Calculated properties

1. CaCuAg [Imma]: WC D(E) averaged from about 0.2 eV below to about 0.2 eV above E<sub>F</sub> 0.600 states/eV per atom
2. L12 VPd<sub>3</sub>, +1.6% biaxial strain in the (111) plane: optB88-vdW (remark: not the ground state) D(E) averaged from about 0.2 eV below to about 0.2 eV above E<sub>F</sub> 1.262 states/eV per atom, avg. Fermi velocity v<sub>F</sub> 2.169 10⁵ m/s, electron spin polarization in an energy window around E<sub>F</sub> 85.38 %, highest spin magnetic moment among all atomic sites 1.408 μ_B, mean in-plane normal stress in the tension-positive convention 5.205 GPa
3. Al<sub>3</sub>Ru<sub>2</sub> [No. 164], on the lattice of Al3Ni2: optB88-vdW D(E) averaged from about 0.2 eV below to about 0.2 eV above E<sub>F</sub> 0.282 states/eV per atom
4. Ru<sub>2</sub>Ga<sub>3</sub> [No. 139], on the lattice of Ru2Al3: r2SCAN meta-GGA D(E) averaged from about 0.2 eV below to about 0.2 eV above E<sub>F</sub> 0.378 states/eV per atom, intraband plasma frequency ω<sub>p</sub> (isotropic average) 4.465 eV, bare in-plane plasma frequency ω<sub>p</sub>,ab 4.837 eV, unscreened plasma frequency along c 3.611 eV, direction-averaged ρλ 14.14 10⁻¹⁶ Ω m², ρλ figure of merit for basal-plane transport 12.34 10⁻¹⁶ Ω m²
5. Fe<sub>2</sub>CoGe [No. 123], +1% biaxial strain in the (100) plane: optB88-vdW D(E) averaged from about 0.2 eV below to about 0.2 eV above E<sub>F</sub> 0.947 states/eV per atom, avg. Fermi velocity v<sub>F</sub> 1.860 10⁵ m/s, electron spin polarization in an energy window around E<sub>F</sub> -69.93 %, highest spin magnetic moment among all atomic sites 2.355 μ_B
6. ordered Sn<sub>0.5</sub>Ge<sub>0.5</sub> [No. 129]: optB88-vdW D(E) averaged from about 0.2 eV below to about 0.2 eV above E<sub>F</sub> 0.508 states/eV per atom, avg. Fermi velocity v<sub>F</sub> 10.42 10⁵ m/s
7. TaMoN [No. 129]: GGA-PBEsol D(E) averaged from about 0.2 eV below to about 0.2 eV above E<sub>F</sub> 0.251 states/eV per atom
8. YRuCu [No. 74]: HISS D(E) averaged from about 0.2 eV below to about 0.2 eV above E<sub>F</sub> 0.425 states/eV per atom
9. Zr<sub>3</sub>Cd [No. 221]: SCAN+rVV10 D(E) averaged from about 0.2 eV below to about 0.2 eV above E<sub>F</sub> 0.843 states/eV per atom, avg. Fermi velocity v<sub>F</sub> 3.002 10⁵ m/s
10. GaSb2BAs4 [P3m1], on the lattice of GaAl2BAs4: r²SCAN+D3(BJ) D(E) averaged from about 0.2 eV below to about 0.2 eV above E<sub>F</sub> 0.421 states/eV per atom
11. Ta<sub>4</sub>WMoPt<sub>2</sub> [No. 38]: HSE12s+SOC D(E) averaged from about 0.2 eV below to about 0.2 eV above E<sub>F</sub> 0.486 states/eV per atom
12. BaRh2As [R-3m], on the lattice of BaRh2Sb: r²SCAN+rVV10 D(E) averaged from about 0.2 eV below to about 0.2 eV above E<sub>F</sub> 0.375 states/eV per atom, avg. Fermi velocity v<sub>F</sub> 4.239 10⁵ m/s
13. PdInSb [Fmmm]: r2SCAN meta-GGA D(E) averaged from about 0.2 eV below to about 0.2 eV above E<sub>F</sub> 0.347 states/eV per atom, intraband plasma frequency ω<sub>p</sub> (isotropic average) 5.781 eV, direction-averaged ρλ 13.17 10⁻¹⁶ Ω m²
14. CaAl<sub>3</sub> [No. 225]: MS-B86bl (remark: doubtful) D(E) averaged from about 0.2 eV below to about 0.2 eV above E<sub>F</sub> 0.596 states/eV per atom, avg. Fermi velocity v<sub>F</sub> 8.036 10⁵ m/s
15. CaLaNi<sub>2</sub>As<sub>2</sub> [No. 164]: vdW-DF-C09 D(E) averaged from about 0.2 eV below to about 0.2 eV above E<sub>F</sub> 0.510 states/eV per atom
16. Ba2Ca3Ge [R-3m]: WC (remark: doubtful: the average over energy may be far from the value at the Fermi level itself, and can even change the other way) D(E) averaged from about 0.2 eV below to about 0.2 eV above E<sub>F</sub> 1.014 states/eV per atom
17. RuCoAl<sub>2</sub> [No. 225]: GGA-PBEsol D(E) averaged from about 0.2 eV below to about 0.2 eV above E<sub>F</sub> 0.602 states/eV per atom, avg. Fermi velocity v<sub>F</sub> 4.406 10⁵ m/s, intraband plasma frequency ω<sub>p</sub> (isotropic average) 5.673 eV, direction-averaged ρλ 9.777 10⁻¹⁶ Ω m²
18. Sc<sub>2</sub>CuPdAl<sub>2</sub> [No. 12]: r2SCAN meta-GGA D(E) averaged from about 0.2 eV below to about 0.2 eV above E<sub>F</sub> 0.681 states/eV per atom
19. LaYCuZn [No. 216]: MS2 D(E) averaged from about 0.2 eV below to about 0.2 eV above E<sub>F</sub> 0.915 states/eV per atom, avg. Fermi velocity v<sub>F</sub> 3.373 10⁵ m/s
20. In4Te3 [R-3m]: GGA-PBEsol D(E) averaged from about 0.2 eV below to about 0.2 eV above E<sub>F</sub> 0.480 states/eV per atom
21. Ta<sub>2</sub>V [No. 129], on the lattice of Ta2Mo: HSE06 hybrid DFT D(E) averaged from about 0.2 eV below to about 0.2 eV above E<sub>F</sub> 1.035 states/eV per atom
22. Mg2AuN [R3m]: HSE06 hybrid DFT D(E) averaged from about 0.2 eV below to about 0.2 eV above E<sub>F</sub> 0.110 states/eV per atom
23. B2 YIr [No. 221]: GGA-PBEsol (remark: doubtful) D(E) averaged from about 0.2 eV below to about 0.2 eV above E<sub>F</sub> 0.244 states/eV per atom, avg. Fermi velocity v<sub>F</sub> 2.317 10⁵ m/s, intraband plasma frequency ω<sub>p</sub> (isotropic average) 3.293 eV
24. Zr2HfN [P63/mmc]: GGA-PBEsol D(E) averaged from about 0.2 eV below to about 0.2 eV above E<sub>F</sub> 0.929 states/eV per atom, G<sub>VRH</sub> 56.43 GPa, Young's modulus E in the Hill approximation 149.3 GPa, elastic stiffness c11 224.0 GPa, elastic stiffness c12 127.9 GPa, elastic stiffness c13 76.25 GPa